Calculated properties

At the RPBE on rescaled r2SCAN geometries level, a pair of substitutional W and Cl atoms on the Cu sublattice of Cu (copper) in Fm-3m (108-site supercell) (remark: not checked against measurements; only an order of magnitude, with no vibrational entropy) shows a log10 of the equilibrium pairing constant (the pairs' concentration over the product of the lone atoms', all per host atom, in dilute solution at 100 °C) of 3.0 and a log10 of the equilibrium pairing constant (the pairs' concentration over the product of the lone atoms', all per host atom, in dilute solution at 400 °C) of 2.3.